First-principles data

O-deficient site (V_O) with added H close to the a-Al2O3/a-InGaZnO4 interface, 1.6 Å from interface 2 on the amorphous InGaZnO4 side / r2SCAN (remark: one site in one model; includes a wider rearrangement of the stack; a lower structure may be missing; the passivant doesn't stay bonded at the defect; an unsure charge correction; its depth differs with its charge; not checked against measurements) / binding energy (positive if bound) relative to interstitial H 4.7 Å into the amorphous InGaZnO4 (Fermi level at the VBM of amorphous InGaZnO4) -0.42 eV / binding energy (positive if bound) relative to interstitial H 4.7 Å into the amorphous InGaZnO4 (Fermi level at mid-gap of amorphous InGaZnO4) -0.42 eV / binding energy (positive if bound) relative to interstitial H 4.7 Å into the amorphous InGaZnO4 (Fermi level at the CBM of amorphous InGaZnO4) -0.42 eV